DFT results

## Au2BaCaP2 [P-3m1]
PBEsol results
lowest zone-center optical phonon frequency (negative if imaginary): 58.34 cm^-1

## MnP-type PW, -2% biaxial strain in the (010) plane
HSE06 results
lowest zone-center optical phonon frequency (negative if imaginary): 136.6 cm^-1